Calculated properties

compound	system	method	remark	result
MoOF<sub>4</sub>* → MoOF<sub>3</sub>* + F* on Mo(110) precovered with 10.7 F/nm²	A = 1.12 nm²	optB88-vdW//rev-vdW-DF2	the same calculation in rev-vdW-DF2 missed its lab check on clean surfaces' barriers; the layer has a lower arrangement that the search missed; the layer rearranges into a higher form than its reference, and a lower one may exist	TS energy vs. gas-phase reactant -2.24 eV; E<sub>TS</sub>(covered) − E<sub>TS</sub>(clean), both relative to the gas phase 1.30 eV
the reaction CH3CH(CH3)OH* → CH3CH(CH2)OH* + H* on Ru(0001) precovered with 11.8 F per nm²	1.02 nm² cell	optB88-vdW//rev-vdW-DF2	the same calculation in rev-vdW-DF2 missed its lab check on clean surfaces' barriers; the barrier may be too high, as the path starts above the reactants' lowest state; any barrier to entering the layer is left out	TS energy vs. gas-phase reactant -0.06 eV
surface reaction H<sub>2</sub>O(ads) → OH(ads) + H(ads) on Cp-covered Ir(211) (1.6 Cp nm⁻²)	A = 1.82 nm²	rev-vdW-DF2	this method missed its lab check on clean surfaces' barriers; any barrier to entering the layer is left out	TS energy vs. gas-phase reactant -0.08 eV